Relaxed structures from a DFT study of a Si vacancy near the interface of HfO2/SiO2 on Si(110)

They can include metastable forms and reference structures, such as a clean host or a free molecule. Learned potentials proposed many of the starting structures, and made any amorphous part.

A periodic cell (H4Hf34O130Si121, charge -4), relaxed in r2SCAN:
289
Lattice="10.8885 0 0 0 11.549 0 -0.6497 0.8591 35.8661" pbc="T T T"
Si 2.399 5.861 0.214
Si 8.021 6.007 0.33
Si 6.71 7.982 0.318
Si 2.549 9.875 0.284
Si 6.761 3.975 0.407
Si 1.179 7.921 0.357
Si 7.901 10.05 0.374
Si 2.585 2.142 0.508
Si 1.231 0.231 0.624
Si 6.491 0.394 0.552
Si 8.102 2.059 0.572
Si 1.104 3.948 0.577
Si 3.919 5.954 2.135
Si 5.301 7.899 2.237
Si 5.354 4.057 2.329
Si 9.333 5.974 2.323
Si 10.729 7.91 2.325
Si 3.878 9.796 2.271
Si 9.327 9.85 2.303
Si 5.178 0.204 2.432
Si 3.915 2.173 2.428
Si 10.774 0.162 2.529
Si 9.432 2.088 2.475
Si 10.695 4.046 2.492
Si 2.583 5.955 4.168
Si 6.611 7.869 4.216
Si 7.989 9.785 4.244
Si 6.631 0.16 4.284
Si 2.528 2.125 4.329
Si 7.985 2.087 4.323
Si 6.653 4.038 4.291
Si 7.996 5.966 4.258
Si 1.185 7.865 4.26
Si 2.556 9.775 4.256
Si 1.227 0.161 4.418
Si 1.194 4.06 4.366
Si 5.27 0.151 6.2
Si 3.909 2.079 6.23
Si 5.278 3.998 6.206
Si 3.907 5.925 6.155
Si 9.335 5.937 6.198
Si 5.266 7.846 6.152
Si 10.721 7.845 6.199
Si 3.913 9.772 6.196
Si 9.342 9.77 6.188
Si 9.352 2.071 6.26
Si 10.706 4.013 6.28
Si 10.72 11.688 6.318
Si 6.617 3.955 8.149
Si 2.56 5.899 8.125
Si 7.954 5.906 8.105
Si 1.215 7.843 8.11
Si 6.593 7.835 8.086
Si 2.554 9.775 8.141
Si 7.968 9.751 8.103
Si 6.613 11.691 8.13
Si 2.539 2.04 8.152
Si 8.016 2.042 8.208
Si 1.199 3.976 8.198
Si 1.165 11.673 8.272
Si 9.424 5.899 9.938
Si -0.159 7.843 10.009
Si 5.222 7.835 10.008
Si 9.374 9.784 9.983
Si 5.229 11.695 10.041
Si 3.795 2.034 10.139
Si 9.435 1.983 10.119
Si 5.245 3.929 10.079
Si -0.166 3.965 10.128
Si 3.903 5.866 10.092
Si 3.862 9.774 10.12
Si -0.093 11.614 10.293
Si 6.851 3.935 11.824
Si 8.088 5.909 11.817
Si 6.772 7.827 11.759
Si 1.232 7.75 11.916
Si 8.059 9.812 11.919
Si 6.665 11.741 11.891
Si 2.235 1.955 12
Si 8.139 2.01 12.074
Si 2.543 5.836 12.053
Si 2.464 9.741 12.073
Si 1.024 3.953 12.186
Si 0.956 11.479 12.654
Si 5.106 0.344 13.631
Si 3.813 2.289 13.631
Si 5.393 4.015 13.565
Si 5.509 7.931 13.665
Si 4.143 9.767 13.727
Si 9.699 9.944 13.652
Si 4.128 5.949 13.837
Si 9.285 5.926 13.818
Si -0.162 7.8 13.768
Si 10.374 3.838 14.119
Si 9.238 1.607 14.202
O 1.473 0.396 14.285
H 5.793 0.565 14.905
H 8.264 6.122 14.892
O 6.563 8.332 14.872
O 8.869 9.648 15.124
O 3.307 2.742 15.186
O 5.667 3.884 15.241
O 0.758 7.77 15.187
O 8.077 1.55 15.441
O 3.572 5.444 15.35
O 3.931 9.423 15.355
O 0.252 4.151 15.612
Si 7.448 9.284 15.824
Si 1.377 11.63 15.845
Si 4.147 3.983 15.886
O 0.509 10.266 16.012
O 6.837 10.751 16.175
Si 0.849 8.752 16.449
Si 7.562 0.59 16.633
O 2.804 11.362 16.598
O 0.702 1.198 16.785
Si 3.434 9.886 16.794
Si -0.059 4.428 17.149
O 7.416 8.465 17.23
O 2.295 8.781 17.188
O 9.494 5.336 17.377
O 4.098 3.879 17.484
O 6.464 1.374 17.555
O -0.215 8.34 17.586
O 8.796 11.704 17.616
O 1.151 5.202 17.921
O 10.518 3.092 18.011
O 4.495 9.914 18.026
Si 0.602 1.833 18.247
O 7.106 5.869 18.565
Si 8.691 5.717 18.698
O 2.008 2.26 18.972
Hf 6.912 7.919 19.023
Si 6.493 1.772 19.122
Si 10.489 8.063 19.143
O 9.035 7.292 19.154
O 7.307 3.134 19.352
Hf 3.71 3.637 19.397
Hf 9.152 11.145 19.443
O 0.013 0.88 19.47
Si 1.328 5.584 19.506
O 4.82 7.881 19.561
Si 4.225 9.445 19.569
O 5.006 2.009 19.765
O 2.901 5.586 19.82
O 0.691 7.065 19.77
O 7.737 9.603 19.756
O 7.294 0.589 19.945
O 10.38 9.439 19.99
O 2.725 9.737 20.049
O 8.996 4.953 20.094
O 0.6 4.487 20.44
O 5.058 4.782 20.494
Hf 7.01 4.507 20.741
O 5.213 10.085 20.677
Hf 1.658 1.429 21.001
O 6.736 6.702 20.962
O 2.998 2.926 21.183
Hf 4.509 6.634 21.332
Hf 6.919 10.711 21.499
O 9.06 11.294 21.498
O 3.196 11.961 21.656
Hf 10.134 4.706 21.904
O 3.096 7.963 21.952
O 0.732 11.178 21.957
O 6.387 3.073 22.099
O 9.598 7.377 22.059
Hf 2.506 9.987 22.053
Hf 4.566 2.056 22.191
Hf 10.009 9.413 22.183
O 7.853 9.168 22.495
O 9.5 2.872 22.627
O 8.104 5.009 22.552
O 5.818 11.962 22.55
Hf 7.751 7.116 22.746
O 1.067 2.097 22.817
O 3.422 5.629 22.767
O 0.961 8.78 22.907
O 0.567 5.542 23.014
O 5.625 7.44 23.049
Hf 10.189 0.868 23.197
Hf 1.821 7.005 23.416
Hf 7.63 2.908 23.717
O 3.79 10.027 23.702
O 3.68 3.071 23.805
O 8.309 1.006 23.948
O 9.793 10.478 23.858
O 5.955 4.791 24.447
Hf 3.995 4.938 24.542
Hf 4.908 11.719 24.459
Hf 4.949 8.55 24.566
O 6.343 10.124 24.558
O 6.035 1.933 24.715
Hf 1.903 2.36 24.726
O 8.336 6.795 24.737
O 3.343 7.181 24.815
O 0.183 1.162 25.012
O 3.096 0.829 25.283
O 2.028 4.364 25.309
O 0.668 6.877 25.365
Hf 8.284 10.613 25.355
O 7.935 3.565 25.623
Hf 7.145 5.495 25.977
O 5.869 7.147 25.996
O 9.734 9.302 26.029
Hf 9.781 7.416 26.101
O 8.862 12.074 26.506
O 4.504 9.306 26.556
O 5.255 11.899 26.599
Hf 6.386 2.388 26.678
O 3.861 5.495 26.674
Hf 1.713 5.741 26.804
O 1.57 2.107 26.895
O 7.365 9.889 27.035
Hf -0.127 12.117 27.043
O 4.359 2.634 27.19
O 8.568 6.206 27.323
Hf 3.237 0.852 27.381
O 6.199 4.334 27.366
Hf 4.446 7.418 27.428
O 1.719 10.885 27.381
O 0.111 4.719 27.576
O 2.434 7.633 27.601
Hf 5.715 10.281 27.85
O -0.135 7.459 27.987
Hf 1.099 9.096 28.259
Hf 4.381 4.258 28.406
O 6.815 1.745 28.483
O -0.448 1.799 28.5
O 2.436 4.616 28.492
O 10.371 10.499 28.499
Hf 1.019 3.091 28.693
O 5.336 8.585 28.921
Hf 9.749 5.738 28.961
O 4.901 6.135 29.011
O 4.287 11.498 28.997
O 2.6 1.88 29.283
O 8.027 11.381 29.63
O 8.223 4.703 29.735
Si 9.478 10.704 29.84
Si 7.294 1.246 29.927
O 0.164 4.393 30.133
O 1.694 9.013 30.085
O 4.653 3.357 30.317
O 9.137 9.251 30.368
Hf 4.081 1.19 30.572
O 8.322 2.265 30.627
O 9.728 6.817 30.637
Hf 5.336 7.29 30.61
O 6.016 0.992 30.88
O -0.508 11.531 30.892
Si 8.147 3.814 31.074
O 7.199 7.581 31.059
Si 8.76 7.953 31.223
O 3.961 8.455 31.364
Si 2.366 8.535 31.495
O 0.394 2.364 31.644
Si 0.029 3.95 31.701
Si 5.161 4.106 31.717
O 4.804 5.658 31.691
O 6.762 3.964 31.885
O 1.78 7.085 31.92
Si -0.245 0.947 32.144
O 9.367 4.149 32.114
O 3.284 11.817 32.122
O 1.095 4.697 32.657
O 1.973 9.56 32.671
O 4.41 3.17 32.836
O 8.98 8.364 32.775
O 9.273 1.163 32.967
O 0.853 11.84 33.113
Si 1.277 6.231 33.191
Si 2.271 11.075 33.151
O -0.2 6.647 33.663
Si 9.569 7.705 34.111
Si 8.959 1.172 34.55
Si 4.356 3.094 34.473
O 2.26 6.434 34.481
O 2.737 10.981 34.711
O 8.411 6.911 34.907
O 8.162 11.35 34.912
O 5.048 1.72 35.007
O 8.152 2.52 34.965
O 2.812 3.084 34.955
O 5.118 4.439 34.986
H 5.159 8.806 34.988
O -0.626 8.852 35.017
O -0.514 1.242 35.284
H -0.488 4.637 35.298

A periodic cell (H4Hf34O130Si121, charge -4), relaxed in r2SCAN:
289
Lattice="10.8885 0 0 0 11.549 0 -0.6497 0.8591 35.8661" pbc="T T T"
Si 2.394 5.802 0.215
Si 8.02 5.936 0.315
Si 6.7 7.904 0.302
Si 2.549 9.814 0.278
Si 7.89 9.976 0.345
Si 6.755 3.906 0.389
Si 1.179 7.861 0.36
Si 6.478 0.321 0.522
Si 2.578 2.073 0.486
Si 1.222 0.163 0.607
Si 8.089 1.986 0.558
Si 1.101 3.883 0.561
Si 3.911 5.874 2.13
Si 5.294 7.815 2.225
Si 5.343 3.976 2.308
Si 9.329 5.89 2.309
Si 10.721 7.828 2.318
Si 3.875 9.714 2.257
Si 9.316 9.766 2.276
Si 5.167 0.124 2.401
Si 3.903 2.093 2.411
Si 10.761 0.079 2.502
Si 9.423 2.007 2.457
Si 10.691 3.962 2.479
Si 2.57 5.858 4.161
Si 7.989 5.87 4.244
Si 1.176 7.769 4.249
Si 6.603 7.771 4.203
Si 2.549 9.676 4.236
Si 7.977 9.691 4.215
Si 6.619 11.618 4.25
Si 2.522 2.033 4.32
Si 7.97 1.998 4.297
Si 6.639 3.948 4.268
Si 1.184 3.962 4.36
Si 1.221 11.615 4.379
Si 5.254 7.728 6.137
Si 3.891 1.979 6.233
Si 9.336 1.972 6.23
Si 5.261 3.895 6.179
Si 3.886 5.815 6.153
Si 9.329 5.827 6.187
Si 10.71 7.734 6.184
Si 3.909 9.66 6.17
Si 9.332 9.656 6.156
Si 5.253 11.598 6.158
Si 10.7 3.905 6.282
Si 10.7 11.587 6.255
Si 6.59 3.858 8.123
Si 2.538 5.78 8.133
Si 7.961 5.776 8.1
Si 1.193 7.721 8.101
Si 6.575 7.692 8.077
Si 2.538 9.646 8.103
Si 7.932 9.617 8.052
Si 1.208 11.587 8.147
Si 6.59 11.563 8.08
Si 2.59 1.948 8.211
Si 7.968 1.934 8.153
Si 1.193 3.844 8.21
Si 9.329 9.63 9.932
Si 5.154 11.624 9.935
Si 5.196 3.766 10.03
Si 9.418 5.759 9.958
Si -0.175 7.706 10.008
Si 5.181 7.701 9.993
Si -0.183 11.515 10.029
Si 9.367 1.893 10.072
Si 3.86 5.719 10.12
Si 3.852 9.655 10.069
Si -0.159 3.81 10.165
Si 3.719 1.914 10.291
Si 6.728 7.74 11.747
Si 6.594 11.62 11.749
Si 6.8 3.844 11.767
Si 8.042 5.817 11.814
Si 8.008 9.737 11.859
Si 8.047 1.887 12.012
Si 1.162 7.58 11.958
Si 2.411 9.571 11.992
Si 2.476 5.643 12.115
Si 0.688 11.173 12.174
Si 0.902 3.76 12.321
Si 1.732 1.627 13.001
Si 5.386 3.959 13.541
Si 5.104 11.759 13.526
Si 9.592 10.024 13.621
Si 3.855 2.174 13.735
Si 5.455 7.883 13.653
Si 4.047 9.694 13.684
Si 10.603 7.826 13.785
Si 4.105 5.867 13.862
Si 9.146 5.925 13.87
Si 9.1 1.512 14.17
Si 10.223 3.828 14.174
O 1.262 1.275 14.624
H 5.933 11.802 14.728
O 6.484 8.387 14.848
H 8.076 6.165 14.885
O 8.8 9.678 15.124
O 5.784 3.886 15.199
O 0.567 7.843 15.254
O 3.845 9.401 15.327
O 7.979 1.487 15.43
O 3.538 2.629 15.351
O 3.637 5.357 15.402
O 0.202 4.106 15.615
O 0.623 10.439 15.602
Si 7.383 9.294 15.832
Si 1.368 11.87 15.884
Si 4.311 3.941 15.956
O 6.78 10.74 16.28
Si 0.726 9 16.351
O 2.858 11.5 16.433
Si 7.504 0.59 16.687
Si 3.367 9.989 16.731
O 0.621 0.945 17.157
Si -0.029 4.448 17.153
O 7.362 8.436 17.212
O 2.134 9.005 17.159
O 9.573 5.418 17.399
O 10.519 8.847 17.548
O 6.411 1.395 17.592
O 4.278 3.902 17.561
O 8.762 11.776 17.661
O 1.244 5.164 17.874
O 10.507 3.131 18.028
O 4.399 9.981 17.986
Si 0.547 1.889 18.425
O 7.148 5.929 18.561
Si 8.735 5.798 18.703
Hf 6.908 7.963 19.035
Si 10.489 8.248 19.04
O 1.98 2.336 19.064
O 9.092 7.38 19.107
Si 6.468 1.812 19.155
O 7.29 3.174 19.347
Hf 3.707 3.695 19.437
Si 1.373 5.733 19.413
O 0.791 7.257 19.443
O 4.816 7.957 19.548
Si 4.208 9.52 19.543
Hf 9.145 11.213 19.485
O -0.07 1.046 19.699
O 7.752 9.655 19.735
O 4.99 2.048 19.819
O 2.934 5.686 19.79
O 7.291 0.644 19.985
O 10.388 9.514 20.049
O 8.986 5.019 20.097
O 2.725 9.811 20.08
O 0.583 4.774 20.43
O 5.058 4.828 20.518
O 5.231 10.17 20.612
Hf 7.017 4.551 20.732
O 6.729 6.754 20.953
Hf 1.684 1.479 21.092
O 3.019 2.984 21.242
Hf 4.503 6.686 21.327
Hf 6.917 10.738 21.508
O 9.04 11.315 21.54
O 3.216 11.999 21.746
Hf 10.132 4.864 21.925
O 3.083 7.999 21.954
O 0.742 11.213 22.014
O 6.41 3.111 22.097
O 9.614 7.327 22.064
Hf 2.501 10.024 22.086
Hf 4.597 2.1 22.234
Hf 10.008 9.428 22.204
O 7.875 9.165 22.467
O 9.523 2.965 22.64
O 8.081 5.056 22.557
O 5.835 11.986 22.567
O 3.446 5.672 22.781
Hf 7.736 7.137 22.761
O 1.072 2.148 22.872
O 0.953 8.798 22.932
O 0.608 5.563 23.074
O 5.629 7.49 23.052
Hf 10.184 0.919 23.216
Hf 1.844 7.039 23.448
Hf 7.656 2.97 23.715
O 3.805 10.045 23.722
O 3.688 3.103 23.845
O 9.778 10.509 23.869
O 8.326 1.074 23.968
O 5.969 4.834 24.453
Hf 4.925 11.747 24.474
Hf 4.008 4.971 24.56
Hf 4.971 8.583 24.592
O 6.376 10.149 24.555
O 6.041 1.974 24.713
O 8.346 6.837 24.749
Hf 1.914 2.391 24.769
O 3.366 7.216 24.836
O 0.189 1.18 25.035
O 3.112 0.847 25.298
O 2.038 4.394 25.341
O 0.685 6.91 25.392
Hf 8.3 10.63 25.381
O 7.95 3.604 25.633
Hf 7.158 5.523 25.993
O 5.882 7.174 26.013
O 9.774 9.336 26.05
Hf 9.796 7.446 26.117
O 8.864 12.095 26.528
O 4.524 9.335 26.58
O 5.292 11.916 26.609
Hf 6.404 2.409 26.677
O 3.87 5.521 26.691
Hf 1.717 5.762 26.836
O 1.585 2.118 26.917
O 7.384 9.875 27.043
Hf -0.116 12.124 27.057
O 4.372 2.647 27.197
O 8.58 6.229 27.336
Hf 3.257 0.862 27.397
O 6.207 4.355 27.368
Hf 4.461 7.44 27.446
O 1.731 10.901 27.401
O 0.119 4.722 27.593
O 2.452 7.654 27.619
Hf 5.745 10.296 27.873
O -0.112 7.458 27.997
Hf 1.109 9.107 28.268
Hf 4.393 4.27 28.411
O -0.433 1.802 28.516
O 6.826 1.778 28.491
O 2.446 4.626 28.511
O -0.517 10.493 28.505
Hf 1.032 3.097 28.714
O 5.355 8.6 28.942
Hf 9.755 5.742 28.971
O 4.911 6.148 29.024
O 4.307 11.512 29.008
O 2.613 1.883 29.3
O 8.032 11.397 29.616
O 8.227 4.713 29.751
Si 9.473 10.701 29.841
Si 7.304 1.263 29.929
O 0.165 4.395 30.146
O 1.692 9.008 30.095
O 4.672 3.362 30.31
O 9.099 9.26 30.377
Hf 4.094 1.196 30.591
O 8.335 2.273 30.637
O 9.739 6.831 30.637
Hf 5.338 7.288 30.628
O 6.031 1 30.886
O -0.497 11.514 30.889
Si 8.152 3.82 31.087
O 7.201 7.559 31.079
Si 8.758 7.951 31.231
O 3.959 8.452 31.375
Si 2.363 8.523 31.502
O 0.386 2.353 31.641
Si 0.03 3.94 31.71
Si 5.166 4.099 31.719
O 4.801 5.65 31.705
O 6.767 3.964 31.899
O 1.788 7.067 31.922
Si -0.238 0.93 32.141
O 9.372 4.151 32.13
O 3.3 11.791 32.127
O 1.11 4.673 32.66
O 1.959 9.544 32.675
O 4.408 3.13 32.81
O 8.986 8.349 32.784
O 9.271 1.122 32.954
O 0.87 11.839 33.108
Si 1.287 6.209 33.191
Si 2.279 11.056 33.152
O -0.193 6.62 33.657
Si 9.568 7.667 34.111
Si 4.353 3.033 34.45
Si 8.947 1.107 34.534
O 2.268 6.399 34.482
O 2.741 10.944 34.711
O 2.811 3.017 34.934
O 8.412 6.855 34.892
O 8.144 11.283 34.879
O 5.049 1.657 34.971
O 8.144 2.454 34.953
O 5.116 4.377 34.964
H 5.144 8.719 34.977
O -0.635 8.806 35.029
O -0.529 1.159 35.273
H -0.495 4.582 35.283

A periodic cell (H4Hf34O130Si121, charge -4), relaxed in r2SCAN:
289
Lattice="10.8885 0 0 0 11.549 0 -0.6497 0.8591 35.8661" pbc="T T T"
Si 2.443 5.867 0.216
Si 6.766 7.998 0.342
Si 2.586 9.883 0.29
Si 6.802 3.981 0.426
Si 8.065 6.015 0.353
Si 1.217 7.925 0.36
Si 7.957 10.066 0.416
Si 2.637 2.147 0.533
Si 6.541 0.405 0.575
Si 8.15 2.071 0.603
Si 1.156 3.952 0.596
Si 1.277 0.24 0.654
Si 3.974 5.973 2.14
Si 5.402 4.071 2.349
Si 9.393 5.988 2.336
Si 5.355 7.921 2.257
Si 10.785 7.925 2.341
Si 3.928 9.814 2.27
Si 9.385 9.87 2.348
Si 3.971 2.183 2.443
Si 5.233 0.215 2.455
Si 9.488 2.103 2.504
Si 10.755 4.061 2.513
Si 10.832 0.178 2.577
Si 2.655 5.985 4.185
Si 6.676 7.899 4.235
Si 6.69 0.183 4.309
Si 2.596 2.144 4.346
Si 6.719 4.063 4.303
Si 8.059 5.995 4.27
Si 1.249 7.891 4.273
Si 2.62 9.803 4.261
Si 8.059 9.816 4.302
Si 8.049 2.107 4.355
Si 1.268 4.085 4.38
Si 1.286 0.181 4.479
Si 5.348 0.183 6.236
Si 3.989 2.116 6.232
Si 5.361 4.029 6.225
Si 3.994 5.966 6.176
Si 9.411 5.975 6.199
Si -0.103 7.89 6.212
Si 5.354 7.899 6.179
Si 3.985 9.805 6.19
Si 9.434 2.092 6.287
Si 10.768 4.047 6.286
Si 9.422 9.823 6.254
Si -0.07 0.178 6.428
Si 2.603 2.079 8.126
Si 6.736 3.978 8.147
Si 2.592 5.943 8.107
Si 8.016 5.955 8.088
Si 1.258 7.9 8.129
Si 6.712 7.914 8.105
Si 2.609 9.835 8.108
Si 1.243 4.012 8.209
Si 8.132 9.832 8.235
Si 6.717 11.728 8.161
Si 8.158 2.052 8.27
Si 1.243 11.727 8.442
Si 9.428 5.961 9.943
Si 5.322 3.993 10.028
Si 3.949 5.907 10.045
Si -0.166 7.902 10.011
Si 5.266 7.862 9.963
Si 5.28 11.73 10.032
Si 3.899 2.116 10.072
Si -0.17 4.031 10.124
Si 3.921 9.793 10.06
Si 9.633 1.936 10.2
Si 9.58 9.964 10.164
Si 0.447 11.736 10.937
Si 2.179 1.986 11.723
Si 6.824 3.977 11.837
Si 8.072 5.941 11.822
Si 1.28 7.837 11.847
Si 6.701 7.828 11.783
Si 2.3 9.949 11.795
Si 8.014 9.767 11.935
Si 6.662 11.731 11.927
Si 8.095 2.039 11.981
Si 2.562 5.913 11.987
Si 1.09 4.033 12.118
Si -0.22 11.676 13.383
Si 3.665 2.252 13.493
Si 5.269 3.996 13.501
Si 5.04 0.37 13.607
Si 5.307 7.987 13.613
Si 3.927 9.87 13.568
Si -0.083 7.755 13.719
Si 9.308 5.946 13.792
Si 4.052 5.955 13.803
Si 9.459 9.651 13.787
Si 9.233 1.866 14.041
Si 10.489 3.944 14.106
O 1.173 11.826 14.368
H 5.613 0.555 14.949
H 8.341 6.168 14.909
O 6.263 8.403 14.89
O 3.123 2.718 15.041
O 5.503 3.791 15.174
O 0.784 7.763 15.162
O 3.686 9.522 15.204
O 8.257 1.466 15.347
O 3.447 5.41 15.282
O 8.749 9.252 15.254
O 0.275 4.184 15.639
Si 3.976 3.923 15.802
Si 7.254 9.198 15.869
Si 1.238 11.559 15.955
O 6.881 10.765 16.09
O 0.398 10.192 16.203
Si 0.835 8.661 16.488
Si 7.663 0.565 16.56
O 2.699 11.354 16.632
Si 3.367 9.876 16.728
O 0.583 1.184 16.82
Si -0.093 4.445 17.173
O 2.305 8.718 17.168
O 7.136 8.412 17.269
O 6.596 1.422 17.445
O 3.919 3.814 17.398
O 9.437 5.322 17.363
O -0.162 8.121 17.619
O 8.851 11.634 17.565
O 4.453 9.892 17.937
O 10.47 3.104 18.017
O 1.095 5.213 17.97
Si 0.539 1.84 18.279
O 7.063 5.835 18.588
Si 8.649 5.699 18.699
Si 6.527 1.767 19.029
O 1.965 2.242 18.966
O 8.986 7.275 19.147
Hf 6.846 7.882 19.104
Si 10.469 7.986 19.185
O 7.335 3.116 19.341
Hf 3.705 3.574 19.353
Hf 9.145 11.102 19.419
O -0.039 0.892 19.501
O 4.747 7.852 19.536
Si 4.191 9.431 19.494
O 5.012 1.991 19.587
Si 1.292 5.525 19.567
O 7.759 9.569 19.728
O 2.869 5.55 19.846
O 7.289 0.56 19.858
O 0.619 6.981 19.892
O 10.387 9.402 19.966
O 2.709 9.736 20.016
O 8.983 4.947 20.095
O 5.038 4.747 20.436
O 0.586 4.385 20.468
O 5.236 10.071 20.548
Hf 6.98 4.477 20.73
Hf 1.636 1.424 21.004
O 6.672 6.673 20.97
O 3.02 2.88 21.154
Hf 4.429 6.585 21.3
Hf 6.896 10.703 21.448
O 9.025 11.272 21.472
O 3.17 11.928 21.632
Hf 10.097 4.67 21.907
O 3.039 7.937 21.921
Hf 2.464 9.964 22.028
O 0.699 11.168 21.952
O 6.359 3.039 22.078
O 9.537 7.375 22.06
Hf 4.538 2.01 22.248
Hf 9.958 9.395 22.171
O 8.066 4.99 22.544
O 7.784 9.152 22.459
O 5.797 11.912 22.531
O 9.47 2.846 22.631
O 1.05 2.087 22.818
O 3.372 5.607 22.755
Hf 7.695 7.098 22.754
O 0.915 8.766 22.892
O 0.517 5.537 23.006
O 5.571 7.418 23.044
Hf 10.165 0.849 23.198
Hf 1.777 6.995 23.406
Hf 7.591 2.88 23.709
O 3.751 9.995 23.677
O 3.643 3.078 23.811
O 9.742 10.453 23.842
O 8.283 0.985 23.948
O 5.921 4.785 24.441
Hf 3.961 4.943 24.542
Hf 4.853 11.683 24.452
Hf 4.923 8.531 24.561
O 6.316 10.09 24.568
O 5.992 1.912 24.69
Hf 1.884 2.343 24.729
O 8.298 6.793 24.736
O 3.301 7.16 24.804
O 0.16 1.136 25.008
O 3.061 0.804 25.299
O 1.995 4.354 25.311
O 0.63 6.867 25.363
Hf 8.248 10.603 25.356
O 7.895 3.548 25.613
Hf 7.116 5.478 25.974
O 5.834 7.131 25.994
O 9.71 9.303 26.027
Hf 9.749 7.415 26.099
O 8.835 12.065 26.506
O 4.47 9.293 26.559
O 5.235 11.894 26.6
Hf 6.345 2.369 26.664
O 3.832 5.487 26.676
Hf 1.683 5.731 26.8
O 1.539 2.093 26.898
O 7.344 9.879 27.043
Hf -0.156 12.102 27.045
O 4.326 2.625 27.188
O 8.542 6.194 27.318
Hf 3.21 0.84 27.387
O 6.165 4.321 27.358
Hf 4.42 7.405 27.433
O 1.696 10.871 27.388
O 0.084 4.708 27.577
O 2.408 7.621 27.603
Hf 5.687 10.268 27.842
O -0.164 7.457 27.984
Hf 1.08 9.086 28.264
Hf 4.354 4.247 28.408
O -0.471 1.784 28.506
O 6.802 1.763 28.476
O 2.41 4.605 28.49
O 10.352 10.488 28.509
Hf 0.994 3.08 28.695
O 5.322 8.571 28.921
Hf 9.73 5.738 28.957
O 4.878 6.123 29.017
O 4.27 11.488 28.999
O 2.583 1.875 29.284
O 8.019 11.393 29.62
O 8.208 4.704 29.739
Si 9.46 10.704 29.848
Si 7.284 1.256 29.917
O 0.15 4.398 30.131
O 1.684 9.007 30.089
O 4.635 3.355 30.326
O 9.101 9.26 30.386
Hf 4.073 1.187 30.566
O 8.314 2.265 30.631
O 9.714 6.822 30.633
Hf 5.327 7.283 30.612
O 6.008 0.996 30.87
O -0.524 11.525 30.906
Si 8.141 3.815 31.077
O 7.186 7.575 31.085
Si 8.748 7.951 31.234
O 3.957 8.455 31.365
Si 2.363 8.534 31.496
O 0.391 2.364 31.63
Si 0.025 3.952 31.697
Si 5.156 4.105 31.722
O 4.792 5.655 31.699
O 6.758 3.968 31.888
O 1.783 7.081 31.922
Si -0.241 0.95 32.146
O 9.364 4.149 32.117
O 3.291 11.811 32.121
O 1.099 4.69 32.654
O 1.971 9.558 32.674
O 8.993 8.355 32.786
O 4.429 3.171 32.857
O 9.295 1.179 32.994
Si 2.277 11.074 33.149
O 0.864 11.847 33.11
Si 1.292 6.222 33.193
O -0.181 6.639 33.674
Si 9.595 7.704 34.118
Si 4.399 3.096 34.492
O 2.284 6.426 34.478
Si 9.007 1.187 34.581
O 2.752 10.987 34.706
O 8.444 6.911 34.924
O 5.097 1.727 35.03
O 8.198 2.533 34.997
O 2.856 3.085 34.978
O 5.164 4.44 35.004
O -0.59 8.85 35.021
H 5.222 8.829 35.007
O 8.223 11.361 34.956
O -0.463 1.264 35.311
H -0.432 4.634 35.315
